Calculated properties

Crystal  Space group  System  Method  Remark  ΔE$_f$ [eV]
Ba$_2$S  P4/nmm, #129  neutral point defect N$_{i}$, 24-site supercell, μ_Ba at the Ba-rich limit  HSE06  doubtful: it includes the strain energy of another functional's geometry  -1.2